Crystal, Case, Method, Remark, Isotropic hyperfine parameter a(⁶⁹Ga) [MHz], "b(⁶⁹Ga) (axial hf term, A∥ = a + 2b) [MHz]"
gallium mononitride, "substitutional As on the N site paired with substitutional Ca on the Ga site (AsN–CaGa), charge 0, spin 1/2, about C3v symmetry, nucleus: Ga with 4 N at 1.94 to 1.95 Å, 4.52 Å from the atom with the most spin, mean of 6 alike", HSE06, the isotropic part lacks core polarization, -5.74, 1.11